formula, case, functional, remark, "free-surface segregation energy of a solute on the Ru fracture surface relative to substitution in bulk Al₃Sc, negative if bound [eV]"
Ru substituting for Sc at the coincidence interface of Al3Sc(111) with Ru(0001), "1 solute per 0.87 nm², 3:13 surface unit cell match, twist angle 16.1°, Ru strain 2.7% and 2.7%", r²SCAN, "not checked against measurements; an idealized interface, with no sites tried inside the Ru; the conductor would break within itself first", 2.25